First-principles data

lithium fluoroborate (LiBF4) (Pmn21, orthorhombic)
functional: the Bethe-Salpeter equation (on r²SCAN's bands)
binding energy of the lowest singlet exciton by the Bethe-Salpeter equation: 2.192 eV
height of the first bright exciton above the lowest singlet: 231 meV
total oscillator strength of the first bright exciton: 0.18 per nm³
best-polarised oscillator strength of the first bright exciton: 0.5 per nm³
height of the lowest singlet exciton above the lowest triplet: 268.4 meV